DFT results

[r2SCAN] CdZn4S5 (Imm2), (010) facet, 9.6 Å film: ionization energy = 6.2 eV
[r2SCAN+SOC] SrPdGa (P-62m): density of states within about 0.4 eV of the Fermi level = 0.491 states/eV per atom